Computed values

| formula | system | method | remark | result |
|---|---|---|---|---|
| reactant complex of the gas-phase ligand exchange MgCp2 + AlCl3 → MgCpCl + AlCpCl2 | in the singlet electronic state | ωB97X-D3(BJ) | - | Al–C distance (bond formed in the reaction) 2.19 Å; MBO of the Al–C bond that forms in the reaction 0.57 |
| transition state of the gas-phase ligand exchange Rh(EtCp)(CO)2 + Al(CH3)3 → Rh(CH3)(CO)2 + Al(EtCp)(CH3)2 | elementary reaction 1 of 2 in the spin-singlet route | ωB97X-D3(BJ) | - | Al–C distance (bond formed in the reaction) 2.43 Å; MBO of the Al–C bond that forms in the reaction 0.29 |
| reactant complex of the gas-phase ligand exchange YCp3 + AlCl3 → YCp2Cl + AlCpCl2 | in the singlet electronic state | ωB97X-D3(BJ) | - | Al–C distance (bond formed in the reaction) 2.16 Å; MBO of the Al–C bond that forms in the reaction 0.60 |
| the gas-phase protolysis Al(CH3)3 + HBr → Al(CH3)2Br + CH4 | - | ωB97X-D3(BJ) | - | length of the reacting Al–C bond in the first reactant 1.96 Å; Mayer bond order of the first reactant's reacting aluminum–carbon bond 1.05; Hirshfeld charge of Al in the first reactant 0.59 e; H–Br bond length (reacting bond, second reactant) 1.42 Å; H-Br Mayer BO (reacting bond, reactant 2) 0.99 |
| gas-phase ligand-exchange TS for AlH(CH3)2 + SnCl4 → AlH(CH3)Cl + Sn(CH3)Cl3 | singlet pathway | ωB97X-D3(BJ) | - | Al-C distance (breaking bond) 2.00 Å; breaking-bond Al-C MBO 0.87; Sn-Cl distance (breaking bond) 2.35 Å; breaking-bond Sn-Cl MBO 0.79; length of the developing aluminum–chlorine bond 2.45 Å; Mayer bond order (MBO) of the Al–Cl bond being formed 0.40 |
| intermediate of the gas-phase ligand exchange NiCp(NO) + AlH3 → NiH(NO) + AlH2Cp | spin multiplicity 1, containing both the breaking and the forming bonds | ωB97X-D3(BJ) | spin-contaminated | Al–C distance (bond formed in the reaction) 2.13 Å; MBO of the Al–C bond that forms in the reaction 0.75 |
| gas-phase ligand-exchange TS for SnH(CH3)3 + AlH3 → SnH2(CH3)2 + AlH2(CH3) | singlet pathway | ωB97X-D3(BJ) | - | length of the developing aluminum–carbon bond 2.08 Å; Mayer bond order (MBO) of the Al–C bond being formed 0.69 |
| the transition state of the gas-phase ligand exchange AlH(CH3)2 + GeH4 → AlH2(CH3) + GeH3CH3 | singlet path | ωB97X-D3(BJ) | - | Al-C distance (breaking bond) 2.09 Å; breaking-bond Al-C MBO 0.65; Ge-H distance (breaking bond) 1.82 Å; breaking-bond Ge-H MBO 0.39; length of the developing aluminum–hydrogen bond 1.66 Å; Mayer bond order (MBO) of the Al–H bond being formed 0.50 |